Simulation summary

Formula	Space group	Functional	Remark	Mixing enthalpy with respect to Cmmm PbSn3Se4 and Cmmm PbSn3S4 [meV/atom]
PbSn3Se3S	Amm2	SOGGA11	doubtful: the cell and its end members may not have kept one structure	2.410